Computed values

BaPbF6 in R-3m was studied in r2SCAN meta-GGA (remark: without LO-TO splitting), where its highest-frequency Γ mode without LO–TO splitting equals 531 1/cm.
Within r2SCAN+D3(BJ)-ATM, orthorhombic Hf$_2$GeTiO$_8$ in #35 (remark: without LO-TO splitting) is found to have a highest-frequency Γ mode without LO–TO splitting of 823 1/cm.
Within GGA-PBEsol, Heusler InCu$_2$Sc in #225 (remark: without LO-TO splitting) is found to have a highest-frequency Γ mode without LO–TO splitting of 237 1/cm.
monoclinic Zr$_2$HfGeO$_8$ in #10 was studied in GGA-PBEsol (remark: without LO-TO splitting), where its highest-frequency Γ mode without LO–TO splitting equals 784 1/cm.